In4Ir2Y5 (space group #55) by DFT-r2SCAN → E_form -0.78 eV atom⁻¹
LiMnPO4 (lithium manganese phosphate) (space group #62) by r2SCAN+U → E_form -2.53 eV atom⁻¹
Bi3CmS6 (space group #11) by r2SCAN+rVV10 → E_form -0.90 eV atom⁻¹
In7Mg12Sr2 (space group #147) by DFT-r2SCAN → E_form -0.21 eV atom⁻¹
FrS3 (space group #2) by r2SCAN+rVV10 → E_form -0.65 eV atom⁻¹
Bi3Au2 (space group #194) by r2SCAN+rVV10 → E_form 0.03 eV atom⁻¹
TiSc2FeO6 (space group #1) by r2SCAN+U → E_form -3.25 eV atom⁻¹
TlNa3K2O4 (space group #58) by DFT-r2SCAN → E_form -1.32 eV atom⁻¹
In2ZnRh2Mg5 (space group #127) by DFT-r2SCAN → E_form -0.27 eV atom⁻¹
FePuF6 (space group P-1) by r2SCAN+U → E_form -3.35 eV atom⁻¹
Bi5AuCa6 (space group #65) by r2SCAN+rVV10 → E_form -0.85 eV atom⁻¹
Bi2NiCoZr4 (space group #6) by DFT-r2SCAN → E_form -0.38 eV atom⁻¹
CoZr4N2 (space group #63) by DFT-r2SCAN → E_form -1.25 eV atom⁻¹
RhCa4Ba (space group #15) by DFT-r2SCAN → E_form -0.17 eV atom⁻¹
SnCu2TlF8 (space group #2) by r2SCAN+U → E_form -2.12 eV atom⁻¹
MoSnHfO6 (space group #102) by DFT-r2SCAN → E_form -2.50 eV atom⁻¹
ZnY3Te (space group #12) by r2SCAN+rVV10 → E_form -0.76 eV atom⁻¹
Sr3Ga4Al7 (space group C2/m) by DFT-r2SCAN → E_form -0.31 eV atom⁻¹
PtMg4Si2 (space group #166) by DFT-r2SCAN → E_form -0.36 eV atom⁻¹
AgNi3La2Ge4 (space group #115) by DFT-r2SCAN → E_form -0.63 eV atom⁻¹
ZnCuIr (space group #156) by DFT-r2SCAN → E_form -0.06 eV atom⁻¹
Sn3PdLa2 (space group #25) by DFT-r2SCAN → E_form -0.84 eV atom⁻¹
Ba2Pd4Sb3P (space group P-4m2) by DFT-r2SCAN → E_form -0.82 eV atom⁻¹
Hf6CN (space group #163) by DFT-r2SCAN → E_form -0.76 eV atom⁻¹